Simulation summary

Crystal	Space group	Case	Functional	Remark	E_form [eV]
Ge5Si2C5	Pm	neutral V_Si (3-fold site), 24-atom supercell, referenced to the pure elements	SCAN	doubtful: it includes the strain energy of another functional's geometry	1.0